First-principles data

Calculations on TiCuAl4 (space group P4/nmm, No. 129) with PET-OMAD-S (machine-learned potential) yield a bulk modulus of 87 GPa.
Calculations on NiCuAl3 (space group P3m1) with MACE-MPA-0 (machine-learned potential) yield a bulk modulus of 130 GPa.
Calculations on rocksalt BaS (space group Fm-3m, No. 225) with PET-OMat-S (machine-learned potential) yield a bulk modulus of 42 GPa. When it is measured, the bulk modulus is 55.1 GPa (diamond-anvil powder XRD).
Calculations on In3Ga2Al2As7 (space group R3m, No. 160) with MACE-MPA-0 (machine-learned potential) yield a bulk modulus of 58 GPa.
Calculations on zincblende AlAs with DFT (PBEsol) yield a bulk modulus of 72 GPa. Experimentally, it has a bulk modulus of 77 GPa (zincblende).
With EAM (force field), we obtain for Pt3Au2Cu (space group C2/m, No. 12) a bulk modulus of 224 GPa.
With PET-OMat-S (machine-learned potential), we obtain for Ta2PbSiGe4 (space group P-42m, No. 111) a bulk modulus of 63 GPa.
Calculations on Hf2CoNi2PtSi4 (space group Cm, No. 8) with PET-OMat-S (machine-learned potential) yield a bulk modulus of 177 GPa.